Simulation summary

PbFCl-type ILaO in P4/nmm
functional: PBE
D_calc: 5.312 g/cm3
average distance from each atom to its closest neighbor: 2.769 Å
lattice parameter a: 4.162 Å
mean distance between the iodine site and the 18 closest atoms: 4.182 Å
expt.: a = 4.144, c = 9.126 Å (PbFCl type)